Simulation summary

Y$_3$Ge$_5$(101) surface (No. 43), top layer a half-occupied layer of Ge, then 2 Ge by DFT-r2SCAN -> work function 3.89 eV
YZrSb(001) surface (No. 139), top layer Y, then Sb by r²SCAN+rVV10 -> work function 2.52 eV
Ba$_2$SrSnO(101) surface (No. 74), top layer a half-occupied layer of Sr, then Ba$_2$O$_2$ by r²SCAN+rVV10 -> work function 2.35 eV
Sr5Ag2Zn (I4/mcm), (001) surface, ending in 2 Sr over SrAg2 by DFT-r2SCAN -> work function 2.63 eV
Ir$_6$Sn$_5$B$_2$(10$\bar{1}$1) surface (No. 189), top layer a half-occupied layer of Sn, then Ir by DFT-r2SCAN -> work function 4.69 eV
MgNb$_2$O$_4$(011) surface (No. 57), top layer 2 O, then MgNb by DFT-r2SCAN -> work function 3.98 eV
Co$_{21}$Ga$_2$B$_6$(111) surface (No. 225), top layer 7 Co, then Co by DFT-r2SCAN -> work function 4.80 eV
Ba3Al5 (P63/mmc), (10-10) surface, ending in half a plane of Ba over 2 Al by DFT-r2SCAN -> work function 2.51 eV
La$_3$Au$_4$Zn$_4$(001) surface (No. 71), top layer Au, then 2 Zn by DFT-r2SCAN -> work function 3.83 eV
Sc$_2$RhB$_6$(100) surface (No. 55), top layer B, then B and Rh by DFT-r2SCAN -> work function 4.79 eV
CaGaSn(10$\bar{1}$4) surface (No. 194), top layer Ga, then Sn by DFT-r2SCAN -> work function 4.05 eV
SrLaZn$_2$Si$_2$(10$\bar{1}$0) surface (No. 164), top layer ZnSi, then SrLa by DFT-r2SCAN -> work function 4.57 eV
B2 TiRu(100) surface (No. 221), top layer Ti, then Ru by DFT-r2SCAN -> work function 3.97 eV
Pd3Te2 (R32), (01-12) surface, ending in half a plane of Pd over Pd and Te by DFT-r2SCAN -> work function 4.79 eV
Sc$_5$Sb$_4$Te(310) surface (No. 87), top layer Sc$_5$Sb$_4$Te, then Sc$_5$Sb$_4$Te by r²SCAN+rVV10 -> work function 3.95 eV
TbPt4In (F-43m), (110) surface, ending in half a plane of Pt over TbPt2In by DFT-r2SCAN -> work function 4.23 eV
A15 Mo$_3$Al(110) surface, top layer Al, then Mo by DFT-r2SCAN -> work function 4.28 eV
Fe7SnN2 (P4/mmm), (100) surface, ending in Fe3Sn over Fe4N2 by DFT-r2SCAN -> work function 4.55 eV
SnNbS$_2$(0001) surface (No. 194), top layer Sn, then S by DFT-r2SCAN -> work function 3.26 eV
NiAuBi2 (P-3m1), (0001) surface, ending in Au over Bi by DFT-r2SCAN -> work function 4.34 eV
ThCoGa(0001) surface (No. 189), top layer Co$_2$Ga$_3$, then Th$_3$Co by DFT-r2SCAN -> work function 4.38 eV
Pt2SmSi2 (P4/nmm, No. 129), (0 0 1) face, top layer a half layer of Sm, then Pt by DFT-r2SCAN -> work function 2.23 eV
BiRuO$_4$(110) surface (No. 15), top layer O, then Bi by DFT-r2SCAN -> work function 5.11 eV
Ba2YbInSe5 (Cmc21), (001) surface, ending in Ba over Se by r²SCAN+rVV10 -> work function 3.70 eV